DFT (PBEsol) run on rhombohedral CoNiPt2Si2 [#160], at 3 GPa finished: volume per atom = 13.9 Å³ per atom